Simulation summary

Al3NiTi in Cmcm by r²SCAN → calculated E_g 0.00 eV
Mn2Co3Si in Cmmm, (010) surface, 17.9 Å film by r²SCAN → γ_surf 2.04 J/m^2
VTiHfSe6 in Cm, nanosheet, 1 monolayer by r²SCAN → N(E) within ~0.2 eV of E_F 0.333 states/eV per atom, DOS spin polarization near E_F 69.72 %, largest single-site spin moment (m_max) 1.437 Bohr magnetons
SnSc7GeTe2 in Cm by r²SCAN → mean Ge–neighbor distance (9 nearest neighbors) 2.897 angstrom, mean Sn–neighbor distance (9 nearest neighbors) 3.011 angstrom
In2ZnPdPt2Hf3 (010) in Amm2, 12.9-Å-thick slab by r²SCAN → calculated E_g 0.00 eV
WZrSi in Pnma by r2SCAN-L → calculated E_g 0.00 eV
Mo4W2TaTi2 (100) in C2/m, 12.7-Å-thick slab by GAM (remark: doubtful: it includes the strain energy of another functional's geometry) → γ_surf 3.67 J/m^2
Pt2Nd in Fd-3m by PBEsol → N(E) within ~0.4 eV of E_F 2.392 states/eV per atom, DOS spin polarization near E_F 77.99 %, largest single-site spin moment (m_max) 3.294 Bohr magnetons
Pd12Ti3Zr in P4/mmm, V_Ti^× center (site 1 of 2), 32-atom host supercell, chemical potentials taken from the elemental phases by r²SCAN → E_form 2.82 eV
CsCu4S3 in P4/mmm, Mn substituting for Cu, 1 in 16 by HSEsol → N(E) within ~0.4 eV of E_F 0.288 states/eV per atom, DOS spin polarization near E_F 26.67 %, net magnetic moment of the simulation cell (spin only) 3.099 Bohr magnetons, largest single-site spin moment (m_max) 4.208 Bohr magnetons
ScRhPt2 in P4/mmm by LDA → N(E) within ~0.4 eV of E_F 0.808 states/eV per atom
SnAgBaNaSe4 (100) in I-4, 3.7-Å-thick slab by HSE06 → calculated minimum direct energy gap 2.818 eV
NpSi3 in P4/mmm by MS1 → N(E) within ~0.4 eV of E_F 1.097 states/eV per atom, largest single-site spin moment (m_max) 2.375 Bohr magnetons
InPdSr in Pnma, Pt_Pd center, 1 out of 8 by r²SCAN → cell length a 7.613 angstrom, cell length b 4.590 angstrom, lattice constant c 8.534 angstrom, mean dopant-site bond length (CN = 9) 3.057 angstrom, change in cell volume per atom -0.222 %
AlNaI4 (100) in I-4, 10.7-Å-thick slab by HSE06 → ionization energy 7.19 eV
AlGa3Au4La2 in C222, Pd_Au center (site 2 of 3), 1 out of 12 by r2SCAN-L → N(E) within ~0.4 eV of E_F 0.521 states/eV per atom